Calculated properties

With DFT-HSE06, we obtain for magnesium dititanate (No. 63) a calculated electronic band gap of 4.5 eV. In the lab, it shows a band gap of 3.6 eV (298 K). With DFT-HSE06, we obtain for BaMg2H6 (No. 123) a calculated electronic band gap of 3.5 eV. With DFT-HSE06, we obtain for Ca2AcSnN (No. 123) a calculated electronic band gap of 0.0 eV. Calculations on Y2Co2Ge3 (No. 63) with DFT-r2SCAN yield a calculated electronic band gap of 0.0 eV. Calculations on LiCoN (No. 62) with DFT-r2SCAN yield a calculated electronic band gap of 0.2 eV. Calculations on sulfuric acid (No. 14) with DFT-HSE06 yield a calculated electronic band gap of 8.4 eV. Calculations on MgScRhO4 (Imma) with DFT-HSE06 yield a calculated electronic band gap of 2.9 eV. With DFT-HSE06, we obtain for Sn5GeSb4 (I4/mmm) a calculated electronic band gap of 0.0 eV. Calculations on MgZn2As2 (No. 164) with DFT-HSE06 yield a calculated electronic band gap of 0.7 eV. With DFT-HSE06, we obtain for Na2EuInSb2 (No. 26) a calculated electronic band gap of 0.0 eV. Calculations on NaZn(SO4)F (No. 15) with GW (G0W0@r2SCAN) yield a calculated electronic band gap of 8.3 eV. With DFT-HSE06, we obtain for RbAgZrTe3 (No. 11) a calculated electronic band gap of 0.6 eV. With r2SCAN+rVV10, we obtain for C10H6ClNO (No. 14) a calculated electronic band gap of 2.6 eV. Calculations on NiPt12In3 (No. 123) with DFT-r2SCAN yield a calculated electronic band gap of 0.0 eV. Calculations on Rh2Zn (No. 8) with DFT-HSE06 yield a calculated electronic band gap of 0.0 eV. With DFT-HSE06, we obtain for cobalt(II) telluride (No. 194) a calculated electronic band gap of 0.0 eV. With DFT-HSE06, we obtain for Li3Sm2TmSe6 (C2/m) (remark: 4f levels left out) a calculated electronic band gap of 2.3 eV. With DFT-r2SCAN, we obtain for ordered Hf0.5Zr0.5Rh3 (No. 123) a calculated electronic band gap of 0.0 eV. Calculations on V4OF11 (No. 5) with DFT-HSE06 yield a calculated electronic band gap of 2.0 eV. With DFT-r2SCAN, we obtain for Rb3Na2CuF9 (No. 164) a calculated electronic band gap of 0.0 eV. With DFT-HSE06, we obtain for HfTi2Pt4Sb4 (No. 121) a calculated electronic band gap of 1.5 eV. With DFT-HSE06, we obtain for Li10B14O25Br2 (No. 196) a calculated electronic band gap of 7.9 eV. With DFT-HSE06, we obtain for lithium trifluoroberyllate (No. 15) a calculated electronic band gap of 10.7 eV. With DFT-HSE06, we obtain for AcCCl (No. 12) a calculated electronic band gap of 0.0 eV. With DFT-HSE06, we obtain for ordered Ge0.5Si0.5 (No. 4) a calculated electronic band gap of 1.0 eV. In experiments on Ge0.5Si0.5 (alloy, amorphous), the optical gap is 1.45 eV (film, hydrogenated a-Si,Ge:H, about 50 at.% Ge, glow discharge, Tauc plot). With DFT-HSE06, we obtain for Ta2MoO6 (No. 136) a calculated electronic band gap of 1.2 eV. Calculations on EuSbO2Cl (No. 63) with DFT-r2SCAN yield a calculated electronic band gap of 0.6 eV. Calculations on K3NaCu2F9 (No. 164) with DFT-HSE06 yield a calculated electronic band gap of 1.0 eV. Calculations on C8H16MnN6O8 (No. 14) with DFT-HSE06 yield a calculated electronic band gap of 4.7 eV. Calculations on TlPaF6 (No. 166) with DFT-HSE06 yield a calculated electronic band gap of 4.7 eV. With DFT-HSE06, we obtain for Sr6P3N (R-3) a calculated electronic band gap of 1.5 eV. With DFT-r2SCAN, we obtain for CaAgAu4 (F-43m) a calculated electronic band gap of 0.0 eV.